crystal, symmetry, theory, result, measured
CsAu (cesium auride), "Cmcm, no. 63", r2SCAN, calculated density 6.82 g/cm³; formation energy with respect to competing phases -30 meV/atom; cohesive energy E_c 2.42 eV/atom, "CsAu (CsCl type, Pm-3m): density 7.065 g/cm³"
TaW3C, "P4/nmm, no. 129", r2SCAN, calculated density 17.60 g/cm³; formation energy with respect to competing phases -1 meV/atom; cohesive energy E_c 8.17 eV/atom; density of states at the Fermi level 0.36 per eV per atom, -
stannite Cu2HgGeTe4, I-42m, r2SCAN, calculated density 6.59 g/cm³; formation energy with respect to competing phases 1 meV/atom; cohesive energy E_c 2.80 eV/atom; density of states at the Fermi level 0.032 per eV per atom, "density 6.743 g/cm³ (tetragonal, calculated from X-ray cell)"
LiCo6Ge2Si2P2, "P6/mmm, no. 191", PBE, calculated density 6.67 g/cm³; formation energy with respect to competing phases 71 meV/atom; cohesive energy E_c 4.71 eV/atom; density of states at the Fermi level 0.24 per eV per atom, -